Simulation summary

- aqueous cleavage of the Si-Si bond of Si(OH)3-SiH2PH2 (a cluster model of phosphorus-doped silicon) by water, associative pathway in pure water, 3 extra explicit H2O: DLPNO-CCSD(T)/CBS//B3LYP-D4 plus ωB97M-V/SMD solvation (remark: this method missed its lab check; the change with temperature is unreliable) log10 k (Eyring, per bond, k in s⁻¹, 80 °C, pure water) -4.6, log10 k (Eyring, per bond, k in s⁻¹, 160 °C, pure water) -3.1
- a free-standing (001) film of 12 cation layers cut from polar orthorhombic (Pca21) ZrO2, polar axis c, 1×2 cell, with 1 × (O²⁻ added on the positive face and O²⁻ taken off on the negative face) per 53 Å² cell: r²SCAN+rVV10 (remark: not checked against measurements; rough, as the bare film leaves this phase) energy of the modified slab minus that of the bare slab, per pair of charges added to the faces 1.315 eV
- oxygen interstitial (O_i) in amorphous In-Zn oxide with In:Zn = 2:1, at a site where it relaxes in charge state 0 to a peroxide ion, with O–In bonds of 2.21 and 2.37 Å on one O and 2.18 and 2.18 Å on the other: HISS (remark: a learned potential made the glass; not checked against measurements, and a related check on crystals missed; a single hole may be bound too weakly; one site in one model; includes a lasting rearrangement of the glass) correlation energy U -1.96 eV
- one Hf atom filling a single Ti vacancy 0.8 Å beneath the Si/Ti-terminated (210) facet of TiSi, unit-cell axes b < c < a: RPBE on rescaled rev-vdW-DF2 geometries (remark: the same calculation in rev-vdW-DF2 missed its lab check on pure metals) substitutional energy of Hf at the Ti site (μ_Hf and μ_Ti from the pure solids) -0.02 eV, segregation energy relative to the equivalent site 5.1 Å below the surface (negative if this site is favored) -0.10 eV
- wurtzite gallium nitride (space group P6_3mc, #186), silicon at the gallium position paired with lithium at the gallium position (Si(Ga)–Li(Ga)), charge -1, atom: N with 1 Si at 1.72 Å, 2 Ga at 1.93 Å and 1 Li at 2.13 Å, 1.7 Å from the defect: PBEsol ΔSCF on r²SCAN geometries (remark: such values missed their lab check) binding-energy shift of the N 1s photoemission peak from its position in the defect-free material -0.78 eV
- the aqueous cleavage of the Si-O bond of Si(OH)3-OSO2OH (a cluster model of SiO2 in sulfuric acid) by HO2⁻ (keeping its O-O bond), 3 further explicit waters, etchant at 1 mol/L, associative path: ωB97M-V/C-PCM//B3LYP-D4 (remark: this method missed its lab check) Gibbs free energy barrier at 25 °C (largest rise from the reactants or any preceding minimum) 58.1 kJ mol⁻¹, log10 of the per-bond transition state theory rate in s⁻¹ at 25 °C in 1 M etchant 2.6
- a-In–Ga–Zn–O with cation ratio In:Ga:Zn = 2:1:1, O atom (neighbours In at 2.16 Å (which has 6 O), In at 2.20 Å (4 O), In at 2.30 Å (6 O), In at 2.32 Å (6 O); 3.62 Å from the defect) at an O vacancy holding one H (charge 0; as H on metal; the missing O was bonded to 3 In and 1 Zn; nearest metals In at 2.0 Å, In at 2.1 Å, In at 2.4 Å, Zn at 2.5 Å and Zn at 3.5 Å): r2SCAN meta-GGA (remark: not checked against measurements; a learned potential made the glass; it may ionize in a larger cell; this form is never the stable one in HSE06) ¹⁷O a_iso -71.3 MHz, principal ¹⁷O hyperfine coupling constant of smallest magnitude -61.4 MHz, intermediate-magnitude principal value of the ¹⁷O hyperfine tensor -62.0 MHz, principal ¹⁷O hyperfine coupling constant of largest magnitude -90.6 MHz
- α-quartz silica, oxygen monovacancy paired with fluorine at the oxygen position (V(O)–F(O)), spin-polarized, total moment 0 μB at charge state +3 and 1 μB at charge state +2, not the lowest-energy structure but a metastable one at charge state +2: r2SCAN meta-GGA (remark: one charge is never the lowest (negative U); the pair isn't bound at some charges; an unsure charge correction; such energies were too low in their lab check) E_opt (vertical), electron photoionization to the conduction band from charge +2 6.50 eV, Eem for hole capture at q = +2 (vertical, if radiative) 0.10 eV
- NH2/NH-terminated β-Si3N4(0001) (6.0 NH2 nm⁻², 6.0 NH nm⁻²), reaction N-H* + Hf(OMe)4 → N-Hf(OMe)3* + MeOH (first ligand exchange), A = 1.50 nm² per surface cell: RPBE//r²SCAN+rVV10 (remark: r2SCAN+rVV10 missed its lab check on barriers; the path ends above the lowest product, and the step's own rise may be far lower) overall barrier height, largest energy difference between any state and a later, higher one, counting desorption 1.17 eV
- vacant O site with NH introduced, near the interface of amorphous HfO2 on amorphous SiO2, a-HfO2 side of interface 1, d = 1.2 Å: HSE06 hybrid DFT (remark: one site in one model; the passivant doesn't stay bonded at the defect; its depth differs with its charge) net spin moment, q = +6 0.00 μB
- a-In–Ga–Zn–O with cation ratio In:Ga:Zn = 1:2:1, O atom (bonded to 1 Ga and 2 Zn; 2.97 Å from the defect) at an O vacancy (charge 0; the missing O was bonded to 2 Ga and 2 Zn; nearest metals Ga at 1.3 Å, Zn at 1.8 Å, Zn at 2.0 Å, Ga at 2.4 Å and Ga at 3.2 Å): LAK on r²SCAN geometries (remark: such values missed their lab check; a learned potential made the glass; includes a lasting rearrangement of the glass) ¹⁷O quadrupolar coupling constant C_Q 4.39 MHz
- a-In–Ga–Zn–O with cation ratio In:Ga:Zn = 10:1:1, In atom (with a share of the trapped electrons; neighbours O at 2.00, 2.17, 2.30 and 2.65 Å; nearest metal In at 2.88 Å; 4.3 Å from the defect) at interstitial H (charge -1; as a hydroxyl; nearest metals In at 2.7 Å, In at 2.8 Å, In at 2.8 Å, In at 3.0 Å and In at 3.0 Å): LAK on r²SCAN geometries (remark: such values missed their lab check, which had only other elements; a learned potential made the glass; metals trap two of the electrons, and in HSE06 such forms are almost never as stable as charge +1; includes a lasting rearrangement of the glass; the sign means little, as η is near 1) ¹¹⁵In quadrupole coupling C_Q (eQV_zz/h) -339 MHz, quadrupole asymmetry parameter η 0.91
- first transition state in the aqueous cleavage of the Si-O bond of SiF3-OSiH3 (a cluster model of SiO2) by acetic acid, 3 further explicit waters, etchant at 1 mol/L, associative path; at this point: Si-O forms: B3LYP-D4/C-PCM Si–O_LG distance (LG: leaving group) 1.592 angstrom, imag. freq. (abs. value) 81 cm^-1, bond-forming Si–O distance 2.305 angstrom, attack angle relative to the bond to the leaving group 80 deg
- surface reaction CHCHCHCHCHCHO(ads) + O(ads) → CHCHCCHCHCHO(ads) + OH(ads) on Rh(100): optB88-vdW//rev-vdW-DF2 (remark: the same calculation in rev-vdW-DF2 missed its lab check) Ea relative to separately adsorbed reactants 1.60 eV
- diamond cubic silicon, oxygen interstitial paired with the fluorine interstitial (O(i)–F(i)), spin-polarized, total moment 1 μB at charge state 0 and 0 μB at charge state -1, not the lowest-energy structure but a metastable one at charge state -1: DD-r²SCAN (remark: one charge is never the lowest (negative U); one charge would lose its carrier to a band) ΔQ in the one-dimensional configuration coordinate diagram (0/-1) 1.51 amu^½ Å, ΔR_max between charge states 0 and -1 0.26 angstrom
- missing Si atom close to the SiO2/Si(111) heterointerface, 0.7 Å from interface 2 into the Si, bonds to 1 O and 3 Si: HISS (remark: one site in one model; one charge is only metastable; the same calculation in HSE06 missed its lab check) -1/-2 trap level above the silicon valence band edge 1.81 eV
- interstitial H near the interface between nitrided SiO2 and the (11-20) face of 4H-SiC, d = 2.1 Å from interface 1 into a-SiO2, bonding: 1 N (q = +1), 1 Si (q = -1): HISS (remark: one site in one model; a metastable level in HSE06; its rebonding leaves an atom further out short of a bond; the same calculation in HSE06 missed its lab check) Fermi level above the 4H-SiC VBM at which charge states 0 and -1 have equal formation energy 2.21 eV
- the aqueous cleavage of the Si-Si bond of SiH(SiH3)2-SiH3 (a cluster model of silicon) by water, 4 further explicit waters, in pure water, an alternative to the lowest path found, associative path: PBE0-D3(BJ)/SMD//B3LYP-D4 (remark: this method missed its lab check) Gibbs free energy barrier at 25 °C (largest rise from the reactants or any preceding minimum) 144.6 kJ mol⁻¹
- hexagonal lanthanum oxide, zirconium at the lanthanum position paired with silicon at the lanthanum position (Zr(La)–Si(La)), charge +1, spin 1/2, about Cs symmetry, nucleus: O with 1 Si at 1.65 Å, 1 Zr at 2.45 Å and 2 La at 2.62 Å, 2.45 Å from the atom with the most spin: r²SCAN on HSE06 geometries (remark: this charge is never the stable one; in a test radical the isotropic part was over 25% off the all-electron value) a_iso(¹⁷O) -19.0 MHz, ¹⁷O dipolar hyperfine coupling T (A∥ = a_iso + 2T) -1.37 MHz
- amorphous InGaZnO4 of low density (5.24 g/cm³), H atom (neighbours Ga at 1.62 Å (which has 3 O), Zn at 1.81 Å (3 O); nearest O at 2.68 and 2.83 Å) at an O vacancy holding one H (charge 0; as H on metal; the missing O was bonded to 2 Ga and 1 Zn; nearest metals Zn at 1.8 Å, Ga at 2.0 Å, Ga at 2.8 Å, Ga at 3.7 Å and Ga at 4.0 Å): LAK on r²SCAN geometries (remark: a learned potential made the glass; this form is never the stable one in HSE06) s-orbital spin population in the atom's PAW sphere 0.002 electrons
- vitreous Nb2O5, reaction Nb-O + CH3OH → Nb-OCH3 + H-O of one molecule with one Nb-O bond, lowest located in a site search for this bond type: r²SCAN+rVV10 (remark: barely checked against measurements; a learned potential made the glass; probably about 0.2 eV too low, to judge by coupled cluster on molecules; the search is unsure in glasses with a metal; the attacked bond doesn't fully break) TS energy (relative to the isolated molecule and bare glass) -0.52 eV
- α-quartz germanium dioxide (space group P3_121, #152), yttrium at the germanium position (Y(Ge)), charge +2, spin 3/2, about C1 symmetry, nucleus: O with 1 Ge at 1.71 Å and 1 Y at 1.98 Å, 2.96 Å from the atom with the most spin: r²SCAN on HSE06 geometries (remark: a lower, rearranged state exists; a state with opposed spins is lower; the ground state is unsure) e²qQ/h for ¹⁷O -4.43 MHz, net unpaired spin inside the atomic Voronoi polyhedron 0.087 electrons
- 4H-silicon carbide, fluorine interstitial paired with magnesium at the silicon position (F(i)–Mg(Si)), 4H polytype, charge 0, spin 1/2, on the quasi-cubic site of Si, about Cs symmetry, nucleus: Mg with 1 F at 1.79 Å, 4 C at 2.02 to 2.29 Å and 3 Si at 2.56 to 2.64 Å, part of the defect, 2.19 Å from the atom with the most spin: r²SCAN on HSE06 geometries (remark: the isotropic part lacks core polarization) ²⁵Mg isotropic hyperfine coupling constant 1.89 MHz, anisotropic ²⁵Mg hyperfine coupling constant b (A∥ = a + 2b) -2.88 MHz
- gas-phase abstraction Mo((CH3)3CN)2Cl2 + H → Mo(CH3C(CH2)(CH3)N)((CH3)3CN)Cl2 + H2: r²SCAN-D4//ωB97X-D3(BJ) (remark: the same calculation in ωB97M-V missed its lab check on activation energies) enthalpy barrier at 298 K with respect to the free reactants on the doublet potential energy surface 11.3 kJ mol⁻¹
- a Si dangling bond (backed by two Si and one O) with added F near the interface of HfSiO4 on Si(001), 0.7 Å into the Si from interface 1, the upper (001) face of Si against HfSiO4: HISS (remark: one site in one model; the site was built around H, so may be tight; a lower structure may be missing; not checked against measurements) energy of the passivation reaction with respect to free F2 molecules, for a Fermi level at the center of the Si bandgap (negative values exothermic) -5.51 eV, passivation energy with HF, releasing 1/2 H2 (negative if exothermic, Fermi level at Si midgap) -2.47 eV
- elementary step Ru(acac)3* → Ru(CH3C(O)CHC(CH2)O)(acac)2* + H* on Ru(0001) with 15.7 Zn nm⁻² preadsorbed, 1.59 nm² cell, acac: acetylacetonate: harmonic transition-state theory on RPBE//rev-vdW-DF2 (remark: may be too fast, as any rise to the separated fragments isn't counted; the reactant is unbound in this method, so this means little) base-10 logarithm of the forward reaction rate constant in s⁻¹ at 200 °C -18.6, base-10 logarithm of the forward reaction rate constant in s⁻¹ at 300 °C -13.2, base-10 logarithm of the forward reaction rate constant in s⁻¹ at 400 °C -9.4
- amorphous indium gallium oxide with an atomic In:Ga ratio of 1:2, O atom (neighbours Ga at 1.87 Å (which has 5 O), In at 2.10 Å (5 O), In at 2.17 Å (6 O), In at 2.47 Å (6 O)), sample 5, generated by quenching, no defect introduced, smeared by 1 eV, energy axis anchored to the peak position measured for ZnO: LAK with a full core hole on r²SCAN geometries (remark: not checked against measurements; a learned potential made the glass) O K-edge XAS peak cross-section (1st of 3 peaks) 1.16 Mb, σ_peak (O K-edge, 2nd of 3 peaks) 0.67 Mb, O K-edge absorption cross section at the 3rd of 3 peaks 0.47 Mb
- ZrO2 with the monoclinic P21/c structure and dual cation substitution by Sc (6.25%) and W (3.12%), fully relaxed Zr29Sc2WO64 supercell, one special quasi-random structure: HSE06 on r²SCAN+rVV10 geometries (remark: not checked against measurements) offset of the highest occupied level from that of the polar Pca2_1 phase, aligned at the anions 0.00 eV, anion-aligned conduction band edge, with the polar Pca21 phase's conduction band edge as zero -0.11 eV
- otherwise hydrogen-terminated diamond(111), reaction BH3(g) → BH2* + H* (dissociative adsorption) at two neighbouring top atoms (bare C and bare C), A = 0.88 nm² per surface cell: ωB97M-V//r²SCAN+rVV10 (remark: not checked against measurements; a structure isn't fully relaxed; its electronic state is in doubt) reaction energy with the separated reactants as the zero of energy, to the product -4.29 eV
- cubic yttrium oxide (space group Ia-3, #206), hydrogen interstitial paired with the hydrogen interstitial (H(i)–H(i)), charge -1, spin 1/2, about C3 symmetry, nucleus: H with 4 Y at 2.31 Å and 6 O at 2.54 to 2.59 Å, part of the defect, 4.17 Å from the atom with the most spin: HSE06 hybrid DFT (remark: this charge is never the stable one) eigenvalue of A(¹H) closest to zero -0.32 MHz, ¹H principal hyperfine coupling constant (intermediate in magnitude) -0.32 MHz, ¹H HFC Azz (principal value of largest magnitude) 2.26 MHz
- bimolecular oxidative-addition reaction between Ru(CH2CHCH2)2(g) and NH3(g) producing RuH(CH2CHCH2)2(NH2)(g): transition-state theory with Eckart tunneling on r²SCAN-D4//ωB97X-D3(BJ) (remark: the same calculation in ωB97M-V missed its lab check on rates; may be far slower at low pressure) log10 of the high-pressure-limit rate constant (cm³ molecule⁻¹ s⁻¹) at 100 °C -13.6, log10 of the high-pressure-limit rate constant (cm³ molecule⁻¹ s⁻¹) at 200 °C -13.7, log10 of the high-pressure-limit rate constant (cm³ molecule⁻¹ s⁻¹) at 300 °C -13.7, log10 of the high-pressure-limit rate constant (cm³ molecule⁻¹ s⁻¹) at 400 °C -13.6
- Mo(110) (clean surface), Si atom (bonded to 2 Cl, and to 3 Mo of the surface) of intact adsorbed SiCl2, θ = 0.89 nm⁻²: PBEsol ΔSCF on r²SCAN+rVV10 geometries (remark: its lab check passed, but had no case like this; at best metastable, as a reacted form is lower) Si 2p3/2 binding energy (referenced to the Fermi level, calibrated to one measured line) 100.18 eV